Computed values

At the HSE06 ΔSCF on r²SCAN+rVV10 geometries level, a surface Zr atom (bonded to 6 O, and to S of the adsorbate; 1.1 Å below the adsorbate-free surface's top heavy atom) beside intact adsorbed BuSH on clean m-ZrO₂(1̄11) (coverage 0.75 × 10¹⁴ cm⁻²) (remark: its lab check passed, but had no case like this; its calibration, in a metal, may not carry over; at best metastable, as a reacted form is lower; less sure for a transition metal in a compound) shows a Zr 3d5/2 BE (vs. E_vac of the adsorbate-free surface, one-point calibration to experiment) of 186.85 eV.